Crystal, Space group, System, Method, Remark, Dissolution energy of Pt at the rate-limiting saddle point (reference: bulk platinum) [eV]
HfB2, P6/mmm, Pt migration by the interstitial mechanism, RPBE on r2SCAN geometries, not checked against measurements; may not be converged with the cell's size, 12.32